Calculated properties

amorphous Ga-Zn oxide (Ga:Zn = 1:5), Zn atom (bonded to 4 O at 1.94 to 2.15 Å), defect-free, quenched sample 3 by LAK on r2SCAN geometries (remark: such values missed their lab check; a learned potential made the glass) => ⁶⁷Zn quadrupole coupling constant (C_Q) 17.2 MHz
gas-phase formation of RhH₂F₄ and SiH₃F from RhHF₅ and SiH₄ via ligand exchange by ωB97X-D3(BJ) => length of the new silicon–fluorine bond in the second reaction product 1.61 Å, Mayer bond index for the Si-F bond formed in the second product 1.06, partial atomic charge of silicon in the second product (Hirshfeld method) 0.43 e
pristine Al(111) after an uptake of 10.9 Cl atoms nm⁻², recoil ejection of Cl from the surface, single trajectory, topmost Cl bonded to 1 surface Al atom and given 6.867 eV of kinetic energy along the outward normal, 0.83 nm² supercell, T = 0 K by r2SCAN molecular dynamics => peak restoring force on Cl 3.06 eV/Å, vertical rise Δz of Cl at maximum force 0.61 Å, exit angle relative to the surface normal as the chlorine breaks free 13 °, tangential kinetic energy of the chlorine atom as it breaks free of the surface 0.06 eV, instantaneous kinetic energy of the substrate atoms as the Cl breaks clear 0.79 eV, greatest atomic displacement in the substrate at the instant the recoiling Cl escapes 0.63 Å
(101̄0) surface of GaN with one NH₂ group bonded to each outermost gallium and one hydrogen atom to each outermost nitrogen, band of the N-H stretch of hydrogen-bonded NH2 bonded to Ga (one mode per cell) at the reacting site after the step N-H* + SiMe3(NMe2) → N-SiMe3* + HNMe2, 1.0 nm² supercell by rev-vdW-DF2 (remark: not checked against measurements; the product may have lower forms) => IR intensity per cell from the dynamic dipole normal to the surface 0.2 km/mol